Co$_{2}$NiPtGe$_{2}$Si$_{2}$ (Pmm2), m/n superlattice, m = 1, n = 1 / DFT (PBEsol) / average distance between Pt and its 6 nearest neighbours: 2.493 angstrom